Computed values

We ran DFT-LDA on ordered MoS0.75Se1.25 (space group P3m1) (ordered P3m1 structure with 30% unlike-atom pairs) (remark: doubtful: it includes the strain energy of another functional's geometry) and found that its ΔE relative to the P3m1 ordered structure (15% unlike pairs) is -2.361 meV/atom.